DFT results

[r2SCAN+rVV10] free-standing (011) slab of polar orthorhombic (Pca21) HfO2 with 8 cation layers, polar axis c, with 3 HF taken up on each face per 37 Å² cell (remark: not checked against measurements): polar displacement in the film's middle as a share of the bulk's (along the bulk's direction) = 68 %, polar displacement of the cations relative to the anions in the film's middle (in-plane magnitude) = 0.204 Å, polar displacement of the cations relative to the anions in the film's middle (toward the positive face) = 0.075 Å
[HSE06 hybrid DFT] O vacancy with added 2 F near the interface of HfO2/SiO2 on Si0.75Ge0.25(001) strained to Si, 0.1 Å into the amorphous SiO2 from interface 1, the upper (001) face of Si0.75Ge0.25 against SiO2 (remark: one site in one model; not checked against measurements): binding energy (positive if bound) relative to 2 separate atoms of interstitial F 6.5 Å into the Si0.75Ge0.25 (Fermi level at the VBM of Si0.75Ge0.25) = 3.21 eV, binding energy (positive if bound) relative to 2 separate atoms of interstitial F 6.5 Å into the Si0.75Ge0.25 (Fermi level at mid-gap of Si0.75Ge0.25) = 4.12 eV, binding energy (positive if bound) relative to 2 separate atoms of interstitial F 6.5 Å into the Si0.75Ge0.25 (Fermi level at the CBM of Si0.75Ge0.25) = 3.91 eV
[RPBE//r2SCAN+rVV10] initially unpassivated, dimerized germanium (100) in the buckled p(2×2) structure, after taking up 0.8 HCl per nm² by adsorption, removal of one surface atom as GeCl(g), 1.28 nm² cell (remark: not checked against measurements; an upper bound): removal energy (at the easiest site found, with any ligands taken from the surface) = 3.41 eV
[r2SCAN ΔSCF on r2SCAN+rVV10 geometries] clean NiSi(010) slab (Miller indices referred to the Pnma cell with b shortest), C atom (bonded to H and 2 C, and to Si of the surface) of intact adsorbed pyridine, coverage 0.89 per nm² (remark: not checked against measurements; the thin slab distorts; the surface is metastable, as it has a lower form): core-level C 1s binding-energy shift (relative to C bonded to H and 2 C in gaseous pyridine, 1.39 and 1.39 Å from its heavy neighbours, after adding the adsorbate-free surface's work function) = -1.19 eV, initial-state part of the C 1s shift (relative to C bonded to H and 2 C in gaseous pyridine, 1.39 and 1.39 Å from its heavy neighbours, after adding the adsorbate-free surface's work function) = 1.43 eV, final-state (screening) part of the C 1s shift (relative to C bonded to H and 2 C in gaseous pyridine, 1.39 and 1.39 Å from its heavy neighbours, after adding the adsorbate-free surface's work function) = -2.62 eV
[r2SCAN ΔSCF on r2SCAN+rVV10 geometries] pristine tungsten (110) substrate, O atom (bonded to Mo, and to 3 W of the surface) of intact adsorbed MoO2Cl2, coverage 0.88 per nm² (remark: its lab check passed, but had no case like this; partly dissociated, with a bond stretched by over 18%; at best metastable, as a reacted form is lower): core-level O 1s binding energy (from the Fermi level, calibrated to one measured line) = 531.07 eV
[r2SCAN ΔSCF on r2SCAN+rVV10 geometries] hydroxylated alpha-phase Al2O3 (0001) with 15.3 × 10¹⁴ bridging OH groups per cm², Cl atom (bonded to Ge; accepting 2 H bonds from O; one of 2 alike) of intact adsorbed GeCl2, coverage 0.73 per nm² (remark: not checked against measurements): core-level Cl 2p3/2 binding-energy shift (relative to Cl bonded to Ge in gaseous GeCl2) = -2.87 eV, initial-state part of the Cl 2p3/2 shift (relative to Cl bonded to Ge in gaseous GeCl2) = -1.86 eV, final-state (screening) part of the Cl 2p3/2 shift (relative to Cl bonded to Ge in gaseous GeCl2) = -1.01 eV
[transition-state theory on ωB97M-V//r2SCAN+rVV10] β-Si3N4(0001) with 6.0 NH2 and 6.0 NH per nm², reaction N-H* + Ti(OiPr)4 → N-Ti(OiPr)3* + iPrOH (first ligand exchange), 1.50 nm² cell (remark: r2SCAN+rVV10 missed its lab check on barriers; the products lie above the transition state): log10 of the rate constant of crossing the barrier in s⁻¹ (from the adsorbed state, 100 °C) = 2.6, log10 of the rate constant of crossing the barrier in s⁻¹ (from the adsorbed state, 200 °C) = 4.7, log10 of the rate constant of crossing the barrier in s⁻¹ (from the adsorbed state, 300 °C) = 6.1, log10 of the rate constant of crossing the barrier in s⁻¹ (from the adsorbed state, 400 °C) = 7.1
[PBE0-D3(BJ)//ωB97X-D3(BJ)] gas-phase dissociation Si(O)MeCl → SiMeCl + O (remark: not checked against measurements): bond dissociation energy at 0 K = 6.02 eV
[r2SCAN+rVV10 with HSE06 band edges] In3AlAs4 (P-43m), substitutional Mg on the In site, an ordered alloy, in the growth that favours it most, with chemical potentials relative to the elements of -1.26 eV for Mg and -0.66 eV for In (remark: not checked against measurements): formation energy with Fermi level at valence band top (charge -1) = 1.00 eV, formation energy with Fermi level in mid gap = 0.49 eV
[PBEsol + Landauer transport] CsCl-type NiAl(110) / C11b WSi2(110) junction, listed from the bottom up, matched at 8:5 surface cells, strained by up to 1.6%, each crystal's close-packed rows turned from the last one's by 24° (remark: the same calculation in r2SCAN missed its lab check on sharp joins of pure metals; an idealized interface; sensitive to the cell, as the crystal has few channels): specific resistance = 9.60 fΩ m², mean electron reflection probability (incident from the lower NiAl) = 93.0 %, mean electron reflection probability (incident from the upper WSi2) = 47.4 %, Landauer conductance per area = 0.07316 ×10¹⁵ S/m²
[RPBE//rev-vdW-DF2] the reaction H2* → 2 H* on Rh(111) precovered with 6.0 I per nm², 1.01 nm² cell (remark: not checked against measurements): reaction energy (each species adsorbed separately) = -0.33 eV
[DD-PBE0 + transition-state theory with r2SCAN prefactors] interstitial H in amorphous Ga2O3, 180-atom sample no. 4 (remark: a learned potential made the glass; the activation energy is too high, to judge by measurements): log10 of the defect's diffusivity in cm²/s (at 100 °C, Fermi level at the conduction band minimum, with trapping at charge -1) = -34.5, log10 of the defect's diffusivity in cm²/s (at 200 °C, Fermi level at the conduction band minimum, with trapping at charge -1) = -27.5, log10 of the defect's diffusivity in cm²/s (at 300 °C, Fermi level at the conduction band minimum, with trapping at charge -1) = -22.9, log10 of the defect's diffusivity in cm²/s (at 400 °C, Fermi level at the conduction band minimum, with trapping at charge -1) = -19.6
[harmonic transition-state theory on RPBE//rev-vdW-DF2] dissociation of adsorbed CNH into CN* and H* on Si-terminated CoSi2(111): log10 of the forward rate constant in s⁻¹ (200 °C) = -0.5, log10 of the forward rate constant in s⁻¹ (300 °C) = 1.6, log10 of the forward rate constant in s⁻¹ (400 °C) = 3.1, log10 of the backward rate constant in s⁻¹ (300 °C, per site at unit coverages) = 3.9
[RPBE//r2SCAN+rVV10] a-SiO2 with a free-OH surface coverage of 1.4 groups/nm², etch step (*O)3Si(OH) + HF(g) → (*O)2SiF(OH) + *OH (HF breaking the Si-O back bond, with a neighbouring group of the surface as the proton's relay), at the Si that starts bonded to O at 1.62, O at 1.63, O at 1.65 and O at 1.66 Å, whose 1.63 Å bond breaks, 1.45 nm² cell (remark: not checked against measurements; one patch of a glass that a learned potential made; one site of one small amorphous model; the surface is metastable, as it has a lower form): adsorption energy before reaction (negative if bound) = -0.06 eV
[rev-vdW-DF2] Ge on Sn's site beside a vacancy of S in free-standing monolayer 1T-SnS2 (remark: a lower bound, as the guest's own compounds aren't counted; not checked against measurements): formation energy when neutral (Sn-rich, with Ge from diamond-structure Ge) = 1.39 eV, formation energy when neutral (S-rich, with Ge from diamond-structure Ge) = 0.84 eV
[ωB97M-V//ωB97X-D3(BJ)] gaseous AlMe(OSiH3), name: methyl(siloxo)aluminium: change in the cation's energy on relaxing from the neutral's geometry = -0.98 eV, change in the anion's energy on relaxing from the neutral's geometry = -0.29 eV